1. Mg$_{5}$Tl$_{2}$In$_{12}$Si$_{5}$As$_{4}$P$_{20}$ (I$\bar{4}$2m): DFT-r2SCAN formation energy -0.39 eV/atom
2. Gd2GeO5 (P21/c): r²SCAN+rVV10 density 7.20 g/cm^3, E$_{hull}$ (compound itself excluded from the hull) 1 meV atom⁻¹, cohesive energy (E$_{coh}$) 6.51 eV/atom; vs lab value: density 7.07 g/cm³
3. Ge2Ru3O10 (P21/c): DFT-r2SCAN cell volume per atom 12.4 Å³/atom
4. Ti$_{2}$Pd$_{10}$AgAu$_{5}$In$_{2}$ (C2/m): DFT-r2SCAN formation energy -0.44 eV/atom
5. Ni6RuZn (P-6m2), (0001) surface: DFT-r2SCAN E$_{surf}$ 2.02 J/m2
6. ScMg$_{2}$ (P$\bar{3}$m1), compare: mixture: RPBE RPBE equilibrium volume 24.62 Å³/atom, RPBE formation energy -0.003 eV/atom, maximum local magnetic moment (RPBE) 0.28 μ_B
7. Bi$_{2}$SeS$_{2}$ (P321): rev-vdW-DF2 theoretical bandgap 0.67 eV
8. Sn(BF$_{4}$)$_{2}$ (stannous fluoroborate) (C2/m): DFT-HSE06 theoretical bandgap 6.33 eV